Relaxed structures from a DFT study of an O vacancy near the interface of SiO2 on the polar faces of 4H-SiC (model 3)

They can include metastable forms and reference structures, such as a clean host or a free molecule. Learned potentials proposed many of the starting structures, and made any amorphous part.

A periodic cell (C91H8O61Si119), relaxed in HSE06:
279
Lattice="11.0972 0 0 -0.4268 11.089 0 -0.2774 0.1456 26.3739" pbc="T T T"
C 4.113 4.496 0.612
C 3.27 7.486 0.591
C 8.028 0.791 0.68
C 5.025 1.529 0.711
C 10.126 3.017 0.74
C 7.13 3.768 0.681
C 5.502 9.648 0.686
C 0.035 0.058 0.758
C 1.953 2.185 0.757
C 1.149 5.224 0.755
C 9.292 5.972 0.798
C 6.307 6.713 0.769
C 0.33 8.177 0.801
C 8.509 8.981 0.823
C 2.408 10.416 0.84
Si 3.71 2.753 1.248
Si 9.768 1.268 1.285
Si 6.734 2.031 1.318
Si 0.723 3.501 1.349
Si 8.844 4.247 1.328
Si 5.842 4.984 1.309
Si 2.861 5.743 1.273
Si 5.006 7.943 1.308
Si 4.184 10.888 1.292
Si -0.109 6.46 1.376
Si 8.025 7.208 1.358
Si 2.027 8.662 1.379
Si 10.226 9.45 1.417
Si 7.172 10.185 1.373
Si 1.623 0.547 1.631
C 9.729 1.28 3.207
C 6.727 2.026 3.205
C 3.721 2.765 3.173
C 0.747 3.503 3.238
C 8.853 4.241 3.221
C 5.857 4.984 3.198
C 2.884 5.735 3.183
C 8.015 7.221 3.239
C 5.008 7.946 3.203
C 7.165 10.167 3.244
C 4.168 10.893 3.204
C -0.098 6.464 3.258
C 2.04 8.671 3.265
C 10.177 9.431 3.291
C 1.614 0.548 3.42
Si 8.439 2.514 3.842
Si 5.437 3.26 3.825
Si 2.459 4.006 3.834
Si 7.575 5.479 3.841
Si 4.584 6.22 3.835
Si 6.301 0.303 3.852
Si 3.345 1.053 3.893
Si 0.311 1.798 3.913
Si 10.565 4.741 3.865
Si 1.611 6.949 3.874
Si 9.726 7.702 3.884
Si 6.722 8.438 3.853
Si 3.743 9.174 3.865
Si 8.879 10.658 3.878
Si 0.768 9.89 3.951
C 6.304 0.3 5.745
C 8.441 2.517 5.739
C 5.447 3.261 5.724
C 2.466 4.006 5.736
C 7.581 5.481 5.735
C 4.591 6.223 5.729
C 6.725 8.436 5.745
C 3.333 1.051 5.777
C 0.324 1.793 5.791
C 10.576 4.746 5.757
C 1.616 6.958 5.764
C 9.724 7.703 5.772
C 3.744 9.18 5.758
C 0.765 9.907 5.822
C 8.872 10.655 5.768
Si 5.87 4.99 6.35
Si 1.615 0.559 6.411
Si 9.717 1.291 6.388
Si 6.729 2.027 6.354
Si 3.746 2.78 6.373
Si 0.762 3.52 6.388
Si 8.868 4.249 6.358
Si 2.893 5.728 6.375
Si -0.091 6.472 6.388
Si 8.011 7.207 6.367
Si 5.018 7.943 6.372
Si 2.047 8.677 6.412
Si 10.147 9.424 6.415
Si 7.16 10.157 6.375
Si 4.176 10.9 6.388
C 6.73 2.023 8.238
C 8.879 4.254 8.238
C 5.869 4.993 8.234
C 8.02 7.212 8.247
C 1.612 0.562 8.305
C 9.725 1.288 8.262
C 3.741 2.778 8.253
C 0.769 3.52 8.276
C 2.892 5.732 8.263
C -0.082 6.485 8.274
C 5.018 7.943 8.259
C 2.045 8.684 8.298
C 10.151 9.432 8.304
C 7.165 10.152 8.264
C 4.17 10.899 8.269
Si 7.162 3.76 8.832
Si 10.996 0.071 8.94
Si 8.023 0.792 8.876
Si 5.012 1.543 8.876
Si 2.049 2.291 8.924
Si 10.154 3.01 8.878
Si 4.159 4.496 8.887
Si 1.189 5.248 8.907
Si 9.306 5.988 8.873
Si 6.315 6.72 8.864
Si 3.315 7.446 8.92
Si 0.338 8.209 8.939
Si 8.45 8.924 8.919
Si 5.453 9.667 8.888
Si 2.465 10.411 8.925
C 7.167 3.763 10.692
C 6.325 6.725 10.738
C 8.027 0.785 10.755
C 5.006 1.542 10.758
C 2.054 2.3 10.832
C 10.157 3.003 10.756
C 4.152 4.497 10.778
C 1.186 5.255 10.8
C 9.325 5.995 10.752
C 3.31 7.442 10.825
C 0.346 8.23 10.85
C 8.462 8.915 10.827
C 5.455 9.662 10.772
C 2.463 10.417 10.821
C -0.106 0.083 10.854
Si 6.734 2.032 11.284
Si 8.885 4.258 11.296
Si 5.881 4.995 11.295
Si 0.745 3.53 11.407
Si -0.077 6.499 11.433
Si 8.031 7.168 11.426
Si 5.034 7.929 11.385
Si 7.169 10.151 11.388
Si 4.182 10.901 11.397
Si 1.613 0.577 11.454
Si 9.694 1.317 11.47
Si 3.772 2.786 11.471
Si 2.88 5.713 11.468
Si 2.061 8.701 11.488
Si 10.154 9.451 11.504
C 6.731 2.012 13.094
C 8.91 4.272 13.112
C 5.864 5.002 13.108
C 1.623 0.601 13.336
C 0.715 3.558 13.274
C -0.055 6.523 13.329
C 8.036 7.121 13.348
C 5.042 7.895 13.257
C 7.16 10.128 13.262
C 4.207 10.893 13.282
C 9.645 1.339 13.446
C 3.808 2.791 13.45
C 2.877 5.694 13.426
C 2.095 8.718 13.426
C 10.159 9.478 13.451
Si 6.342 0.347 13.772
Si 10.517 4.812 13.834
Si 6.755 8.366 13.831
Si 3.374 1.029 13.928
Si 8.29 2.684 13.867
Si 5.66 3.32 13.879
Si 7.545 5.284 13.862
Si 4.645 6.153 13.852
Si 0.297 1.849 13.967
Si 2.399 3.936 14.018
Si 1.641 6.992 14.027
Si 9.725 7.703 13.987
Si 3.868 9.168 13.961
Si 0.812 9.985 14.029
Si 8.794 10.676 14.011
C 7.172 3.761 15.093
O 6.475 0.564 15.387
O 10.189 5.011 15.442
O 4.874 5.944 15.461
H 9.719 7.688 15.467
O 6.725 8.262 15.454
O 3.403 0.814 15.551
O 2.023 3.618 15.629
O 4.238 9.129 15.594
O 8.48 10.674 15.648
O 1.665 7.1 15.68
O 0.991 10.166 15.672
Si 0.848 2.532 16.152
H 7.169 3.764 16.177
Si 2.32 0.131 16.541
Si 5.568 8.737 16.48
Si 7.123 11.098 16.454
Si 10.483 4.81 17.013
O 1.413 1.35 17.101
O -0.279 3.231 17.113
Si 4.734 6.043 17.057
Si 1.819 6.631 17.224
O 6.307 9.945 17.269
O 7.923 1.191 17.469
O 0.686 5.566 17.545
O 3.207 5.881 17.473
O 5.251 7.521 17.493
O 5.512 4.845 17.79
O 2.621 10.579 17.813
O 9.345 5.454 17.974
O 1.726 7.756 18.384
Si 7.601 1.656 18.959
O 7.015 3.158 19.009
Si 5.696 4.073 19.195
Si 9.59 6.2 19.416
O 10.467 7.578 19.432
Si 2.526 10.511 19.422
O 4.439 3.135 19.603
O 6.533 0.659 19.671
Si 0.869 8.153 19.709
O 8.987 1.605 19.794
O 1.125 9.763 19.823
O 8.124 6.607 19.937
O 3.798 9.6 19.879
O 3.008 0.913 20.074
O 10.352 5.1 20.346
O 5.932 5.182 20.345
O 5.846 7.837 20.484
Si 3.817 2.155 20.747
Si 6.74 6.519 20.757
Si 4.747 8.913 20.999
O 1.331 7.577 21.163
Si 6.263 0.574 21.276
Si 9.034 1.659 21.401
O 5.005 1.511 21.64
O 2.917 3.038 21.75
O 5.558 10.132 21.71
Si 10.334 4.456 21.825
O 9.405 3.143 21.87
O 10.106 0.624 22.009
O 7.58 1.201 21.976
O 3.781 8.124 22.014
O 2.786 5.685 22.098
O 7.114 6.376 22.329
Si 2.451 7.259 22.291
O 0.688 4.128 22.426
Si 2.288 4.239 22.622
O 9.63 5.531 22.781
O 8.766 9.615 23.283
Si 8.238 5.984 23.411
Si 9.501 11.047 23.462
O 2.022 7.591 23.856
O -0.127 11.047 24.129
O 2.697 4.177 24.204
O 8.649 7.259 24.292
Si 8.066 8.727 24.438
O 9.013 0.809 24.474
O 7.726 4.916 24.48
O 6.461 8.631 24.54
O 5.259 4.102 24.626
O 7.149 2.43 24.675
O 3.97 9.096 24.691
O 5.946 11.108 24.685
O 4.068 6.389 24.765
Si 3.902 4.808 25.114
Si 3.17 7.721 25.051
Si 7.584 0.99 25.203
Si 6.745 3.873 25.202
Si 5.384 9.674 25.206
Si 0.822 0.403 25.58
O 1.363 1.973 25.731
O 8.557 9.4 25.813
O 1.743 10.562 25.806
H 4.754 1.658 25.987
H 9.885 3.185 26.016
H 0.817 5.361 26.031
H 6.05 6.86 26.049
H 9.044 6.137 26.083
H 0.051 8.335 26.079

A periodic cell (C91H8O61Si119, charge -1, net moment 1 μB), relaxed in HSE06:
279
Lattice="11.0972 0 0 -0.4268 11.089 0 -0.2774 0.1456 26.3739" pbc="T T T"
C 4.116 4.496 0.613
C 3.273 7.485 0.59
C 8.031 0.791 0.681
C 5.028 1.529 0.711
C 10.129 3.016 0.739
C 7.133 3.768 0.682
C 5.506 9.647 0.686
C 0.037 0.057 0.757
C 1.956 2.185 0.757
C 1.153 5.223 0.754
C 9.295 5.971 0.797
C 6.311 6.712 0.768
C 0.334 8.176 0.8
C 8.512 8.981 0.823
C 2.411 10.415 0.838
Si 9.772 1.268 1.288
Si 6.736 2.031 1.322
Si 3.713 2.753 1.251
Si 8.848 4.247 1.331
Si 5.846 4.984 1.312
Si 2.864 5.742 1.276
Si 5.01 7.943 1.31
Si 4.186 10.888 1.294
Si 0.727 3.5 1.351
Si -0.105 6.459 1.378
Si 8.028 7.207 1.359
Si 2.03 8.661 1.381
Si 10.23 9.449 1.419
Si 7.176 10.184 1.376
Si 1.626 0.547 1.631
C 9.733 1.279 3.205
C 6.731 2.025 3.205
C 3.725 2.764 3.172
C 0.751 3.502 3.237
C 8.857 4.24 3.22
C 5.861 4.983 3.198
C 2.888 5.734 3.183
C 8.019 7.219 3.237
C 5.012 7.945 3.203
C 7.169 10.166 3.244
C 4.172 10.891 3.203
C -0.094 6.463 3.256
C 2.045 8.67 3.263
C 10.181 9.43 3.289
C 1.619 0.547 3.417
Si 8.443 2.513 3.846
Si 5.441 3.259 3.829
Si 2.463 4.004 3.838
Si 7.579 5.478 3.846
Si 4.588 6.219 3.839
Si 6.305 0.302 3.856
Si 3.349 1.052 3.895
Si 0.315 1.796 3.917
Si 10.568 4.739 3.869
Si 1.615 6.948 3.878
Si 9.73 7.699 3.887
Si 6.727 8.436 3.857
Si 3.747 9.173 3.869
Si 8.883 10.657 3.881
Si 0.773 9.889 3.953
C 6.309 0.299 5.744
C 8.445 2.516 5.738
C 5.451 3.259 5.723
C 2.471 4.003 5.736
C 7.585 5.479 5.735
C 4.596 6.221 5.73
C 6.73 8.434 5.745
C 3.339 1.05 5.774
C 0.328 1.791 5.789
C 10.58 4.743 5.756
C 1.62 6.956 5.763
C 9.728 7.7 5.768
C 3.749 9.18 5.757
C 0.77 9.905 5.818
C 8.876 10.653 5.766
Si 1.622 0.558 6.412
Si 9.721 1.289 6.395
Si 6.733 2.026 6.362
Si 3.752 2.777 6.38
Si 0.765 3.517 6.394
Si 8.872 4.246 6.366
Si 5.875 4.987 6.358
Si 2.897 5.725 6.38
Si -0.088 6.469 6.394
Si 8.017 7.205 6.373
Si 5.023 7.942 6.377
Si 2.051 8.675 6.415
Si 10.152 9.42 6.417
Si 7.166 10.156 6.382
Si 4.181 10.9 6.395
C 6.736 2.023 8.238
C 8.882 4.251 8.238
C 5.875 4.989 8.236
C 8.026 7.208 8.247
C 1.622 0.56 8.294
C 9.73 1.285 8.262
C 3.748 2.775 8.255
C 0.772 3.517 8.274
C 2.896 5.73 8.26
C -0.08 6.481 8.274
C 5.022 7.942 8.257
C 2.05 8.682 8.295
C 10.156 9.426 8.294
C 7.17 10.152 8.262
C 4.177 10.9 8.271
Si 7.169 3.755 8.848
Si -0.09 0.063 8.934
Si 8.026 0.793 8.888
Si 5.024 1.544 8.894
Si 2.053 2.287 8.928
Si 10.156 3.007 8.89
Si 4.163 4.493 8.893
Si 1.193 5.244 8.912
Si 9.309 5.981 8.886
Si 6.32 6.719 8.868
Si 3.32 7.444 8.923
Si 0.343 8.205 8.942
Si 8.456 8.923 8.922
Si 5.459 9.666 8.893
Si 2.472 10.409 8.928
C 7.172 3.76 10.703
C 6.329 6.726 10.733
C -0.088 0.07 10.821
C 8.029 0.787 10.759
C 5.021 1.545 10.775
C 2.058 2.297 10.826
C 10.155 3 10.76
C 4.153 4.494 10.774
C 1.188 5.25 10.797
C 9.327 5.985 10.76
C 3.315 7.439 10.822
C 0.353 8.222 10.845
C 8.468 8.915 10.821
C 5.46 9.661 10.77
C 2.473 10.414 10.818
Si 6.752 2.039 11.342
Si 8.882 4.247 11.342
Si 5.884 4.995 11.297
Si 1.616 0.571 11.45
Si 0.741 3.524 11.41
Si -0.076 6.492 11.439
Si 8.036 7.168 11.43
Si 5.039 7.929 11.386
Si 7.176 10.155 11.393
Si 4.19 10.902 11.405
Si 9.711 1.297 11.47
Si 3.774 2.785 11.481
Si 2.881 5.708 11.469
Si 2.067 8.698 11.489
Si 10.163 9.451 11.498
C 5.856 5.013 13.095
C 6.749 2.026 13.153
C 8.899 4.275 13.154
C 1.631 0.596 13.329
C 0.71 3.554 13.27
C -0.052 6.52 13.328
C 8.036 7.131 13.336
C 5.043 7.901 13.253
C 7.161 10.131 13.26
C 4.211 10.893 13.285
C 9.679 1.298 13.364
C 3.801 2.794 13.442
C 2.871 5.691 13.418
C 2.102 8.714 13.426
C 10.168 9.467 13.439
Si 6.347 0.357 13.781
Si 10.509 4.806 13.843
Si 4.64 6.158 13.842
Si 6.762 8.373 13.822
Si 3.375 1.033 13.92
Si 0.277 1.837 13.94
Si 5.663 3.347 13.917
Si 7.523 5.292 13.892
Si 8.325 2.684 14.031
Si 2.389 3.927 14.011
Si 1.639 6.988 14.023
Si 9.724 7.7 13.975
Si 3.875 9.172 13.963
Si 0.814 9.982 14.016
Si 8.811 10.685 13.976
C 7.068 3.881 15.133
O 6.444 0.518 15.405
O 6.732 8.26 15.446
O 3.396 0.821 15.547
O 10.23 5.053 15.457
O 4.815 5.992 15.461
H 9.716 7.694 15.456
O 2.004 3.615 15.624
O 4.248 9.132 15.599
O 8.496 10.683 15.623
O 1.667 7.09 15.682
O 0.994 10.156 15.664
Si 0.812 2.53 16.129
H 7.125 3.831 16.212
Si 7.144 11.096 16.436
Si 2.306 0.139 16.525
Si 5.587 8.744 16.475
Si 10.494 4.821 17.02
O 1.384 1.346 17.081
O -0.269 3.246 17.137
Si 4.726 6.065 17.054
Si 1.817 6.641 17.228
O 6.351 9.934 17.273
O 7.93 1.185 17.467
O 3.207 5.907 17.512
O 5.265 7.533 17.499
O 0.684 5.587 17.586
O 5.501 4.865 17.794
O 2.605 10.596 17.81
O 9.346 5.462 17.982
O 1.717 7.785 18.378
Si 7.599 1.661 18.944
O 7.009 3.162 19.003
Si 5.695 4.084 19.184
Si 9.594 6.21 19.414
O 10.463 7.593 19.446
Si 2.521 10.522 19.414
O 4.439 3.146 19.606
O 6.531 0.67 19.669
Si 0.867 8.168 19.705
O 8.98 1.616 19.793
O 1.125 9.777 19.837
O 8.129 6.618 19.948
O 3.795 9.612 19.875
O 3.008 0.921 20.078
O 5.939 5.183 20.347
O 10.353 5.115 20.355
O 5.845 7.842 20.49
Si 3.819 2.163 20.744
Si 6.741 6.523 20.754
Si 4.745 8.922 20.991
O 1.334 7.583 21.16
Si 6.262 0.584 21.27
Si 9.03 1.666 21.396
O 5.006 1.521 21.642
O 5.557 10.141 21.705
O 2.918 3.044 21.752
Si 10.335 4.462 21.826
O 9.411 3.146 21.874
O 10.102 0.629 22.007
O 7.579 1.206 21.978
O 3.781 8.136 22.012
O 2.79 5.692 22.1
O 7.112 6.378 22.331
Si 2.453 7.268 22.286
O 0.689 4.137 22.43
Si 2.29 4.246 22.62
O 9.629 5.528 22.792
O 8.768 9.619 23.282
Si 8.234 5.986 23.412
Si 9.5 11.052 23.459
O 2.026 7.595 23.855
O -0.127 11.052 24.127
O 2.698 4.183 24.204
O 8.649 7.262 24.291
Si 8.067 8.73 24.436
O 9.014 0.811 24.473
O 7.721 4.921 24.484
O 6.462 8.634 24.537
O 5.259 4.1 24.628
O 7.152 2.433 24.676
O 3.972 9.097 24.692
O 5.947 11.11 24.687
O 4.072 6.39 24.765
Si 3.904 4.809 25.117
Si 3.173 7.722 25.052
Si 7.585 0.992 25.205
Si 6.745 3.874 25.206
Si 5.386 9.676 25.208
Si 0.822 0.404 25.58
O 1.365 1.973 25.73
O 8.557 9.401 25.811
O 1.744 10.562 25.803
H 4.757 1.658 25.987
H 9.888 3.184 26.016
H 0.822 5.36 26.031
H 6.053 6.859 26.048
H 9.047 6.136 26.082
H 0.055 8.334 26.078

A periodic cell (C91H8O61Si119, charge -2), relaxed in HSE06:
279
Lattice="11.0972 0 0 -0.4268 11.089 0 -0.2774 0.1456 26.3739" pbc="T T T"
C 4.107 4.496 0.611
C 3.262 7.486 0.587
C 8.02 0.791 0.679
C 5.015 1.529 0.709
C 10.119 3.015 0.74
C 7.121 3.767 0.685
C 5.497 9.643 0.685
C 0.027 0.057 0.756
C 1.945 2.187 0.752
C 1.144 5.224 0.751
C 9.285 5.972 0.799
C 6.3 6.714 0.769
C 0.323 8.177 0.803
C 8.501 8.981 0.828
C 2.402 10.416 0.835
Si 3.7 2.755 1.248
Si 9.761 1.267 1.29
Si 6.725 2.025 1.327
Si 8.84 4.246 1.338
Si 5.834 4.988 1.319
Si 2.855 5.744 1.278
Si 4.998 7.941 1.314
Si 4.179 10.886 1.298
Si 0.718 3.502 1.355
Si -0.113 6.458 1.383
Si 8.017 7.205 1.362
Si 2.024 8.662 1.385
Si 10.22 9.451 1.425
Si 7.163 10.188 1.383
Si 1.616 0.55 1.632
C 9.727 1.281 3.208
C 6.727 2.026 3.207
C 3.721 2.767 3.168
C 0.747 3.503 3.24
C 8.853 4.242 3.223
C 5.855 4.984 3.202
C 2.882 5.737 3.184
C 8.015 7.219 3.24
C 5.01 7.946 3.207
C 7.165 10.167 3.249
C 4.166 10.893 3.203
C -0.1 6.465 3.259
C 2.042 8.671 3.264
C 10.176 9.433 3.292
C 1.613 0.55 3.418
Si 8.44 2.517 3.846
Si 5.44 3.259 3.83
Si 2.462 4.007 3.834
Si 7.576 5.477 3.845
Si 4.586 6.221 3.836
Si 6.3 0.305 3.851
Si 3.351 1.055 3.893
Si 0.312 1.8 3.915
Si 10.566 4.74 3.865
Si 1.612 6.951 3.875
Si 9.728 7.704 3.889
Si 6.726 8.439 3.86
Si 3.746 9.177 3.865
Si 8.88 10.658 3.88
Si 0.773 9.891 3.951
C 6.32 0.305 5.745
C 8.457 2.521 5.741
C 5.462 3.266 5.726
C 2.482 4.01 5.736
C 7.597 5.487 5.738
C 4.607 6.227 5.732
C 6.741 8.44 5.749
C 3.349 1.056 5.774
C 0.34 1.797 5.792
C 10.59 4.749 5.758
C 1.631 6.961 5.765
C 9.738 7.706 5.774
C 3.76 9.184 5.758
C 0.78 9.912 5.819
C 8.887 10.661 5.769
Si 1.632 0.563 6.409
Si 9.732 1.295 6.392
Si 6.742 2.033 6.358
Si 3.761 2.782 6.378
Si 0.776 3.522 6.391
Si 8.88 4.252 6.364
Si 5.885 4.992 6.355
Si 2.907 5.73 6.378
Si -0.077 6.476 6.391
Si 8.026 7.212 6.373
Si 5.033 7.947 6.375
Si 2.06 8.681 6.413
Si 10.161 9.427 6.416
Si 7.175 10.161 6.379
Si 4.189 10.905 6.39
C 6.739 2.026 8.241
C 8.885 4.255 8.242
C 5.876 4.994 8.239
C 1.621 0.562 8.3
C 9.732 1.289 8.267
C 3.75 2.779 8.26
C 0.776 3.521 8.276
C 2.898 5.732 8.266
C -0.076 6.486 8.277
C 8.027 7.213 8.254
C 5.025 7.944 8.263
C 2.054 8.684 8.299
C 10.16 9.432 8.302
C 7.171 10.155 8.266
C 4.177 10.902 8.272
Si 7.168 3.76 8.84
Si -0.09 0.07 8.941
Si 8.027 0.794 8.884
Si 5.023 1.544 8.885
Si 2.053 2.289 8.925
Si 10.16 3.01 8.884
Si 4.167 4.497 8.895
Si 1.196 5.248 8.911
Si 9.313 5.987 8.88
Si 6.321 6.72 8.872
Si 3.322 7.447 8.924
Si 0.345 8.209 8.94
Si 8.458 8.928 8.92
Si 5.46 9.669 8.892
Si 2.472 10.412 8.925
C 7.169 3.762 10.699
C 6.325 6.722 10.746
C -0.098 0.078 10.843
C 8.026 0.786 10.761
C 5.012 1.543 10.77
C 2.052 2.296 10.825
C 10.156 3 10.762
C 4.157 4.495 10.787
C 1.19 5.253 10.8
C 9.328 5.993 10.758
C 3.312 7.441 10.829
C 8.465 8.916 10.823
C 5.457 9.66 10.775
C 2.468 10.415 10.821
C 0.349 8.227 10.85
Si 6.741 2.036 11.312
Si 8.885 4.256 11.313
Si 5.887 4.992 11.316
Si 0.745 3.527 11.408
Si -0.075 6.494 11.436
Si 8.034 7.172 11.427
Si 5.038 7.928 11.389
Si 7.175 10.155 11.393
Si 4.187 10.902 11.402
Si 1.614 0.574 11.45
Si 9.699 1.303 11.472
Si 3.769 2.783 11.477
Si 2.885 5.71 11.471
Si 2.065 8.7 11.487
Si 10.156 9.455 11.502
C 6.747 2.021 13.119
C 8.911 4.275 13.124
C 5.875 5.002 13.124
C 1.626 0.599 13.337
C 0.723 3.555 13.274
C -0.048 6.526 13.332
C 8.044 7.128 13.342
C 5.048 7.9 13.262
C 7.164 10.127 13.266
C 4.21 10.894 13.288
C 9.657 1.329 13.426
C 3.806 2.79 13.44
C 2.879 5.694 13.429
C 2.103 8.717 13.429
C 10.167 9.474 13.449
Si 6.348 0.351 13.768
Si 10.523 4.808 13.828
Si 4.65 6.154 13.845
Si 6.766 8.369 13.823
Si 3.376 1.034 13.919
Si 8.311 2.692 13.925
Si 5.669 3.324 13.926
Si 7.553 5.284 13.902
Si 0.294 1.85 13.958
Si 2.402 3.93 14.011
Si 1.645 6.991 14.024
Si 9.73 7.702 13.982
Si 3.877 9.172 13.961
Si 0.814 9.983 14.019
Si 8.804 10.678 13.99
C 7.179 3.781 15.126
O 6.466 0.54 15.393
O 10.237 5.029 15.448
O 3.404 0.821 15.549
O 4.848 5.975 15.466
H 9.721 7.689 15.463
O 6.735 8.266 15.453
O 2.022 3.629 15.633
O 4.242 9.129 15.603
O 8.494 10.676 15.641
O 1.675 7.095 15.687
O 0.993 10.163 15.671
Si 0.84 2.54 16.138
H 7.183 3.77 16.208
Si 7.136 11.092 16.439
Si 2.315 0.14 16.525
Si 5.581 8.741 16.474
Si 10.502 4.818 17.012
O 1.405 1.354 17.094
O -0.257 3.243 17.141
Si 4.735 6.059 17.055
Si 1.826 6.638 17.227
O 6.33 9.94 17.274
O 7.927 1.183 17.468
O 3.215 5.899 17.508
O 5.266 7.529 17.501
O 0.689 5.586 17.581
O 5.513 4.856 17.79
O 2.612 10.589 17.809
O 9.352 5.458 17.975
O 1.728 7.775 18.384
Si 7.6 1.654 18.948
O 7.016 3.158 19.009
Si 5.7 4.079 19.184
Si 9.595 6.206 19.409
O 10.467 7.589 19.438
Si 2.523 10.519 19.411
O 4.443 3.14 19.601
O 6.525 0.667 19.668
Si 0.871 8.162 19.707
O 8.982 1.6 19.793
O 1.125 9.773 19.829
O 8.128 6.615 19.935
O 3.797 9.611 19.875
O 3.006 0.92 20.071
O 5.938 5.184 20.341
O 10.352 5.112 20.352
O 5.848 7.841 20.484
Si 3.815 2.162 20.741
Si 6.744 6.522 20.753
Si 4.746 8.918 20.991
O 1.332 7.584 21.161
Si 6.258 0.582 21.271
Si 9.03 1.657 21.399
O 4.998 1.515 21.639
O 2.912 3.046 21.739
O 5.558 10.137 21.701
Si 10.333 4.46 21.826
O 9.413 3.141 21.862
O 10.093 0.615 22.008
O 7.572 1.214 21.97
O 3.78 8.127 22.002
O 2.783 5.69 22.089
O 7.115 6.372 22.323
Si 2.451 7.264 22.293
O 0.688 4.134 22.423
Si 2.289 4.245 22.622
O 9.623 5.525 22.787
O 8.755 9.611 23.282
Si 8.229 5.979 23.418
Si 9.487 11.043 23.468
O 2.019 7.597 23.85
O -0.141 11.048 24.129
O 2.698 4.178 24.197
O 8.64 7.26 24.286
Si 8.052 8.727 24.442
O 8.991 0.813 24.459
O 7.715 4.906 24.475
O 6.448 8.627 24.529
O 5.253 4.108 24.619
O 7.132 2.428 24.672
O 3.963 9.096 24.68
O 5.937 11.102 24.678
O 4.056 6.388 24.751
Si 3.898 4.81 25.125
Si 3.165 7.723 25.061
Si 7.568 0.989 25.211
Si 6.733 3.869 25.215
Si 5.375 9.67 25.215
Si 0.81 0.403 25.588
O 1.345 1.974 25.722
O 8.539 9.403 25.811
O 1.733 10.563 25.798
H 4.744 1.658 25.986
H 9.878 3.184 26.017
H 0.808 5.362 26.028
H 6.045 6.86 26.049
H 9.04 6.135 26.085
H 0.042 8.337 26.081
